Computed values

Crystal, System, Functional, Remark, Ni 2p3/2 chemical shift referenced to the substrate's own Ni 2p3/2 line [eV]
"clean (010)-oriented NiSi surface (Pnma convention, b shorter than a and c)", "surface Ni atom (bonded to 4 Si, and to N of the adsorbate; 0.2 Å above the adsorbate-free surface's top heavy atom) beside intact adsorbed NF3, surface coverage 0.89 nm⁻²", RPBE ΔSCF on r²SCAN+rVV10 geometries, "its lab check passed, but had no case like this; the thin slab distorts; the surface is metastable, as it has a lower form; at best metastable, as a reacted form is lower", -0.69